Computed values

CuAl2 (I4/mcm), free-standing 1.1 nm thick (100) film, 11 atomic layers, both faces Al-terminated and cut 1.09 Å above the next Al layer, with 3.5 F atoms/nm² adsorbed in an ordered layer on the top face; PBEsol on rescaled r2SCAN geometries (remark: this method missed its lab check on elements' work functions; partly reconstructed from the ideal cut); WF (avg. of top and bottom faces): 4.90 eV
amorphous In-Ga mixed oxide with a molar In-to-Ga ratio of 2:1, O atom (bonded to 2 In and 1 Ga; 2.94 Å from the defect) at an O vacancy (charge +2; the missing O was bonded to 2 In and 1 Ga; nearest metals Ga at 2.0 Å, In at 2.0 Å, In at 2.5 Å, In at 3.4 Å and In at 3.4 Å); r2SCAN meta-GGA (remark: not checked against measurements; a learned potential made the glass; without the cell's charged background, about 0.2 eV higher per unit of positive charge; with the core hole its sign may differ); initial-state O 1s core-level shift (CLS) from the mean O binding energy in the defect-free film: 0.60 eV; change in the atom's initial-state O 1s binding energy on introducing the defect: 0.16 eV
c-diindium trioxide, Os on the In site, charge +1, spin 1, on the In site with 6 O at a mean 2.18 Å, about Ci symmetry, nucleus: In with 6 O at 2.12 to 2.29 Å, 3.35 Å from the atom with the most spin, mean of 2 alike; HSE06 hybrid DFT (remark: the isotropic part lacks core polarization); A_iso(¹¹⁵In): 110 MHz; axial component of the ¹¹⁵In hyperfine tensor, (A∥ − a_iso)/2: 3.29 MHz
cubic aluminium antimonide (AlSb) (F4̄3m), H on the Sb site, neutral, H relaxed off the site, like an interstitial beside a vacancy, 1e20 defects/cm³; PBEsol (partly with r2SCAN force constants) + T-matrix and Boltzmann transport (remark: the same calculation in r2SCAN missed its lab check; rough, as an atom is too loosely held to be harmonic); k_L (T = 300 K, boundary scattering length 20 nm): 2.68 W/m-K; k_L (T = 300 K, boundary scattering length 100 nm): 3.82 W/m-K; k_L (T = 300 K, boundary scattering length 1000 nm): 4.65 W/m-K